Calculated properties

Formula  Space group  Case  Method  Remark  Result
rutile TiO2  -  oxygen vacancy (V_O) diffusion, charge state +2  CCSD(T) embedded in RPA+  not checked against measurements  barrier height for a single migration step of 2.54 Å (shortest jump length) 0.79 eV
PrRh3B  Pm-3m  (110) surface, ending in 2 Rh over PrRhB  DFT-r2SCAN  -  WF 4.02 eV